First-principles data

When an O atom (bonded to 1 In, 2 Ga and 1 Zn; 3.29 Å from the defect) at an O vacancy holding one H (charge -1; as H on metal; the missing O was bonded to 2 In and 1 Ga; nearest metals Ga at 2.1 Å, Ga at 2.3 Å, In at 2.6 Å, In at 2.8 Å and In at 3.5 Å) in amorphous InGaZnO4 is calculated with HSE06 on r2SCAN geometries (remark: such values missed their lab check; a learned potential made the glass; it may ionize in a larger cell; metals trap two of the electrons, and in HSE06 such forms are almost never as stable as charge +1; the sign means little, as η is near 1), the C_Q(¹⁷O) is 4.07 MHz.